## Cs3Co2F9 (C2/c, monoclinic), at a temperature of 300 K
r2SCAN+U results
volumetric heat capacity at constant volume: 2.04 MJ/(m³ K)

## Ba3NiO4 (R-3, rhombohedral), at a temperature of 300 K
r2SCAN+U results
volumetric heat capacity at constant volume: 2.00 MJ/(m³ K)

## Cs3Mo4O4(PO4)3 (P1, triclinic), at a temperature of 300 K
r2SCAN+U results
volumetric heat capacity at constant volume: 1.50 MJ/(m³ K)